Simulation summary

When an isolated slab with 6 metal-atom layers built from bulk P42/nmc HfO₂ in the (101) orientation (Nd one cation layer below the outermost, 2 Nd-for-Hf substitution and 1 missing O per 45 Å² cell, nothing adsorbed, axes of the 3.6 × 3.6 × 5.2 Å cell) is calculated with r2SCAN+rVV10 (remark: not checked against measurements; the doped film is only metastable), the mean Nd ECoN is 7.7, the average Nd–ligand distance in the first coordination shell is 2.391 angstrom, the average atoms-in-molecules (AIM) charge on neodymium is 2.17 e, the nearest-neighbor Nd–Nd distance is 3.57 angstrom, the shortest Nd–vacancy distance d(Nd–V_O) is 4.00 angstrom and the average change in bond vectors far from the dopants is 0.05 angstrom.